Simulation summary

| crystal | space group | case | theory | result |
|---|---|---|---|---|
| Co3NbRu3Ta | P-4m2, tetragonal | - | DFT-LDA | DOS within ~0.4 eV of EF 1.146 states/eV per atom |
| Pt4V | I4/m, tetragonal | - | vdW-DF-cx | calculated E_gap 0.0 eV |
| CsF6Rb2Sc | Fm-3m, cubic | - | HSE06 hybrid DFT | volume 22 Å³/atom |
| B2PSb(11-20) surface | R3m, rhombohedral | film 8.6 angstroms in thickness | rev-vdW-DF2 | calculated smallest direct gap 0.496 eV |
| AuNi2Zn | P4/mmm, tetragonal | neutral Au antisite on the Zn site, 32 atoms/cell | DFT-LDA | DOS within ~0.4 eV of EF 1.155 states/eV per atom; spin polarization near the Fermi level -17.77 %; net spin magnetisation per cell 2.858 Bohr magnetons; maximum atom-resolved spin moment 0.184 Bohr magnetons |
| ZrTa2WC4 | R3m | - | MACE-MPA-0 (machine-learned potential) | lowest optical phonon frequency at Γ (imaginary shown as negative) 57.63 cm⁻¹ |
| NiSTe | - | neutral S vacancy in a sheet, 36 atoms/cell | r2SCAN meta-GGA | vertical height h between the lowest and highest atoms 2.706 Å; mean outward NN displacement Δr around the defect 0.192 Å; largest atomic shift in the host crystal 0.211 Å |
| Ga4Ta3NbO16 | C2 | - | HSE06 hybrid DFT | average distance between Ta and its 6 nearest neighbours 1.995 Å; average distance between Nb and its 6 nearest neighbours 1.994 Å |